First-principles data

Mg2ZnO3 in Cc / DD-r2SCANH / calculated bandgap: 5.80 eV